DFT results

## BaFe2Se3 in Pmc21
r²SCAN+rVV10 results
net magnetization: 0.0 μ_B/atom